Simulation summary

ωB97M-V with measured sublimation enthalpies and rev-vdW-DF2's formation energy of the solid gives the reaction Ta(N(CH3)2)5(g) + Si2Cl6(g) + 1/2 H2(g) → TaSi2(s) + 5 HCN(g) + 5 CH4(g) + 6 HCl(g) (remark: this method missed its lab check) a heat of reaction at 298 K (ΔH) of 8.29 eV.

ωB97M-V with measured sublimation enthalpies predicts that the reaction 1/2 [IrCl3]2(g) + 3/4 N2H4(g) → Ir(s) + 3/4 N2(g) + 3 HCl(g) (remark: this method missed its lab check) has a heat of reaction at 298 K (ΔH) of -3.06 eV.

ωB97M(2) with measured sublimation enthalpies gives the reaction Rh(CH2CHCH2)(CO)2(g) + 1/2 H2(g) → Rh(s) + CH3CHCH2(g) + 2 CO(g) (remark: the same calculation in ωB97M-V missed its lab check) a heat of reaction at 298 K (ΔH) of 0.17 eV.

ωB97M-V with measured sublimation enthalpies and rev-vdW-DF2's formation energy of the solid predicts that the reaction Ti(CH3CH(CH3)O)4(g) + Si2Cl6(g) + H2(g) → TiSi2(s) + 4 CH3C(CH3)O(g) + 6 HCl(g) (remark: this method missed its lab check) has a heat of reaction at 298 K (ΔH) of 8.70 eV.

ωB97M-V with measured sublimation enthalpies and rev-vdW-DF2's formation energy of the solid gives the reaction 5 Nb(CH3)3Cl2(g) + 3/2 Si2Cl6(g) + 17 H2(g) → Nb5Si3(s) + 15 CH4(g) + 19 HCl(g) (remark: this method missed its lab check) a heat of reaction at 298 K (ΔH) of -8.72 eV.

ωB97M(2) with measured sublimation enthalpies and rev-vdW-DF2's formation energy of the solid predicts that the reaction Ir(EtCp)(cod)(g) + SiHCl3(g) + 7/2 H2(g) → IrSi(s) + cyclo[C(CHCH3)CHCHCHCH](g) + 2 C2H4(g) + C2H2(g) + 2 CH4(g) + 3 HCl(g) (cod: 1,5-cyclooctadiene) (remark: the same calculation in ωB97M-V missed its lab check) has a heat of reaction at 298 K (ΔH) of 3.99 eV.

ωB97M-V with measured sublimation enthalpies predicts that the reaction Mo(C6H6)2(g) + 4 O3(g) → Mo(s) + C6H6(g) + 6 CO2(g) + 3 H2(g) (remark: this method missed its lab check) has a heat of reaction at 298 K (ΔH) of -34.38 eV.

ωB97M(2) with measured sublimation enthalpies and rev-vdW-DF2's formation energy of the solid gives the reaction Ru(Me-amd)2(CO)2(g) + 3 [AlH(CH3)2]2(g) → RuAl6(s) + 2 CH3CHNCH3(g) + CH2NH(g) + HCN(g) + 2 CO(g) + 3 H2(g) + 12 CH3(g) (Me-amd: N,N'-dimethylacetamidinate) (remark: the same calculation in ωB97M-V missed its lab check) a heat of reaction at 298 K (ΔH) of 24.70 eV.

ωB97M-V with measured sublimation enthalpies and rev-vdW-DF2's formation energy of the solid predicts that the reaction Co(acac)3(g) + 2 SiH2I2(g) → CoSi2(s) + 2 CH3CCH(g) + 3 CH2CO(g) + 3 CO(g) + 7/2 H2(g) + 4 HI(g) (acac: acetylacetonate) (remark: this method missed its lab check) has a heat of reaction at 298 K (ΔH) of 11.66 eV.

CCSD(T) with measured sublimation enthalpies and rev-vdW-DF2's formation energy of the solid gives the reaction Ru(chd)(CO)3(g) + 2 [Al(CH3)2Cl]2(g) → RuAl2(s) + 2 Al(CH3)Cl2(g) + chd(g) + 3 CO(g) + 6 CH3(g) (chd: 1,3-cyclohexadiene) a heat of reaction at 298 K (ΔH) of 12.88 eV.

CCSD(T) with measured sublimation enthalpies and rev-vdW-DF2's formation energy of the solid predicts that RhAl deposition via RhH(PF3)4(g) + AlH(CH3)2(g) → RhAl(s) + 4 PF3(g) + 2 CH4(g) has a heat of reaction at 298 K (ΔH) of -1.85 eV.

ωB97M-V with measured sublimation enthalpies and rev-vdW-DF2's formation energy of the solid gives the reaction Ti(N(CH3)2)2Cl2(g) + 11/3 [Al(CH3)2Cl]2(g) + 9/2 H2(g) → Al3Ti(s) + 11/3 Al(CH3)Cl2(g) + 2/3 AlCl3(g) + 2 CH3NCH2(g) + 11 CH4(g) (remark: this method missed its lab check) a heat of reaction at 298 K (ΔH) of 0.84 eV.